DFT results

6R-calcium disilicide, initial structure: R-3m, variant 2 | PBEsol | energy per atom referenced to form 1 in space group R-3m -8.72 meV atom⁻¹